When BaPdCuGa (R3m) (-1.5% biaxial strain in the (0001) plane) is calculated with HSE06 (remark: doubtful), the strain energy E_s is 5.559 meV atom⁻¹.

We ran PBEsol on diniobium nitride (Nb2N) (Pnnm) and found that its average volume per atom is 13.2 Å^3/atom.

We ran r2SCAN on Nb4VZn (Amm2) and found that its average volume per atom is 16.6 Å^3/atom.

We ran PET-MAD-S 1.6+D3(BJ) (machine-learned potential) on BaCa2Bi2 (P-3m1) and found that its lowest zone-center optical phonon frequency (negative if imaginary) is 58.08 cm^-1.